Simulation summary

r2SCAN-D4//PBE0-D3(BJ) gives the gas-phase reaction RuF5 → RuF4 + F (remark: not checked against measurements) a ΔH$_{rxn}$ at 298 K of 296.4 kJ/mol.

CCSD(T)//PBE0-D3(BJ) predicts that the gas-phase reaction HMe-amd → CH3NC(CH3)NCH2 + H2 (HMe-amd: N,N'-dimethylacetamidine) (remark: not checked against measurements) has a ΔH$_{rxn}$ at 298 K of 128.9 kJ/mol.

PBE0-D3(BJ) gives the gas-phase reaction Al(CH3CH(CH2)CH3)2I → Al(CH3CH(CH2)CH3)(CH3CHCH2)I + CH3 (remark: not checked against measurements) a ΔH$_{rxn}$ at 298 K of 308.9 kJ/mol and a molar reaction entropy at 298 K, 1 bar of 173 J/(mol K).

PBE0-D3(BJ) predicts that the gas-phase reaction HCN → CN + H has a ΔH$_{rxn}$ at 298 K of 530.7 kJ/mol and a molar reaction entropy at 298 K, 1 bar of 116 J/(mol K).

RPBE//PBE0-D3(BJ) gives the gas-phase reaction Al(N(CH3)2)2(CH3O) → AlH(N(CH3)2)(CH3O) + CH3NCH2 (remark: not checked against measurements) a ΔH$_{rxn}$ at 298 K of 115.1 kJ/mol.

ωB97M-V//PBE0-D3(BJ) gives the gas-phase reaction ZrCp2(OiPr)2 → ZrCp2(OH)(OiPr) + propene (remark: not checked against measurements) a heat of reaction at 298 K (ΔH, negative if exothermic) of 73.7 kJ/mol, a ΔG (298 K, 1 bar) of 16 kJ/mol, a ΔG (500 K, 1 bar) of -25 kJ/mol and a ΔG (700 K, 1 bar) of -68 kJ/mol.

r2SCAN-D4//PBE0-D3(BJ) predicts that the gas-phase reaction Ti(CH3)Cl3 → TiCl3 + CH3 has a ΔH$_{rxn}$ at 298 K of 226.3 kJ/mol.

ωB97M(2)//PBE0-D3(BJ) predicts that the gas-phase reaction CHCCHCCHCHO → CHCCHCCH + HCO (remark: not checked against measurements) has a ΔH$_{rxn}$ at 298 K of 295.4 kJ/mol.

PBE0-D3(BJ) predicts that the gas-phase reaction ZnCl2 + HF → ZnFCl + HCl (remark: not checked against measurements) has a heat of reaction at 298 K (ΔH, negative if exothermic) of 63.8 kJ/mol and a ΔS of reaction at T = 298 K and p = 1 bar of 9 J/(mol K).

PW6B95-D3(BJ)//ωB97X-D3(BJ) gives the oxidative addition reaction RhCl3 + HI → RhHCl3I in the gas phase (remark: the same calculation in ωB97M-V missed its lab check on transition metals' reaction enthalpies; a ground state's spin is unsure; a species has a lower, rearranged form) a heat of reaction ΔH at 298 K of -33.2 kJ/mol.

PW6B95-D3(BJ)//ωB97X-D3(BJ) gives the gas-phase addition Nb((CH3)3CN)(N(CH3)2)3 + SiH4 → NbH(SiH3NC(CH3)3)(N(CH3)2)3 (remark: not checked against measurements) a heat of reaction ΔH at 298 K of -9.7 kJ/mol.

ωB97M(2)//PBE0-D3(BJ) gives the gas-phase reaction Ga(iBu)3 → GaH(iBu)2 + Me2C=CH2 (remark: not checked against measurements) a heat of reaction at 298 K (ΔH, negative if exothermic) of 100.1 kJ/mol.

CCSD(T)//ωB97X-D3(BJ) predicts that the gas-phase protolysis MoF5 + HI → MoF4I + HF (remark: the same calculation in ωB97M-V missed its lab check on transition metals' reaction enthalpies) has a heat of reaction ΔH at 298 K of -19.6 kJ/mol.

PBE0-D3(BJ) predicts that the gas-phase reaction MoHCl4 → MoCl3 + HCl (remark: not checked against measurements) has a heat of reaction at 298 K (ΔH, negative if exothermic) of 35.5 kJ/mol and a ΔS of reaction at T = 298 K and p = 1 bar of 142 J/(mol K).

r2SCAN+rVV10//PBE0-D3(BJ) predicts that the gas-phase reaction BHCl2 → BHCl + Cl (remark: not checked against measurements) has a ΔH$_{rxn}$ at 298 K of 499.0 kJ/mol.

PBE0-D3(BJ)//ωB97X-D3(BJ) predicts that the gas-phase oxidative addition Ir(C2H4)(acac) + Si2H6 → Ir(C2H4)(SiH3)2(acac) (acac: acetylacetonate) (remark: the same calculation in ωB97M-V missed its lab check on transition metals' reaction enthalpies; the bond is only partly broken in the product) has a heat of reaction ΔH at 298 K of -276.1 kJ/mol.